First-principles data

Task: estimate the DFT (PBEsol) result for LuNbO4 (C2/m) (remark: without LO-TO splitting).
Answer: highest Γ-point phonon frequency 847 cm^-1

Task: estimate the SOGGA result for SrCsH2F (P4/mmm) (remark: without LO-TO splitting).
Answer: highest Γ-point phonon frequency 1062 cm^-1

Q: What does r2SCAN meta-GGA give for Zr2NiSi2 (Immm)?
A: The theoretical density is 6.196 g/cm3, the mean nearest-neighbor separation is 2.497 Å, the length of lattice vector a is 3.680 Å, the b is 5.221 Å, the length of lattice vector c is 8.294 Å and the ⟨d⟩ from the Ni site to its 4 NNs is 2.302 Å.

Q: What does rVV10 give for GeSO (Cm)?
A: The highest Gamma-point phonon wavenumber of the calculated cell is 523.0 cm^-1 and the excess enthalpy over a mechanical mixture of P63mc GeS2 and P63mc GeO2 is 97.03 meV atom⁻¹.

Task: estimate the HSE06 hybrid DFT result for ThSeF2 (Pmmn).
Answer: cell volume per atom 17.3 Å³/atom

Q: What does rVV10 give for Pt3S2Se2Te2 (P3m1)?
A: The calculated band gap E_g is 0.00 eV.

Task: estimate the HSE06 hybrid DFT result for Al2Ga2AsSb3 (P3m1).
Answer: lowest optical phonon frequency at Γ (imaginary shown as negative) 42.19 cm^-1

Q: What does AM05 give for Na4Be4AsP3 (I4mm)?
A: The m_e* is 0.42 mₑ.

Task: estimate the HSE06 hybrid DFT result for La2Mg (I4/mmm).
Answer: calculated band gap E_g 0.00 eV

Q: What does HSE06 hybrid DFT give for InGaTe2 (I4/mcm) (-1.5% uniaxial strain along [100])?
A: The cell volume per atom is 30.4 Å³/atom.

Q: What does DD-PBE0 give for Al2InBN4 (P-42m)?
A: The calculated band gap E_g is 3.40 eV.

Q: What does r2SCAN meta-GGA give for Ca2AuCuP2 (P-6m2) (+1% biaxial strain in the (10-10) plane) (remark: without LO-TO splitting)?
A: The highest Γ-point phonon frequency is 283 cm^-1.

Task: estimate the SevenNet-0 (machine-learned potential) result for ZnY2GeO6 (R-3).
Answer: formation energy -2.55 eV per atom

Q: What does HSE06 hybrid DFT give for Cd2GeSiAs2P2 (C2)?
A: The calculated band gap E_g is 1.59 eV.

Task: estimate the r2SCAN+D3(BJ) result for LuFrO2 (P63/mmc).
Answer: hole effective mass (harmonic mean over directions) 0.910 mₑ

Q: What does LAK give for KCl2F (P4/mmm)?
A: The cell volume per atom is 23.8 Å³/atom.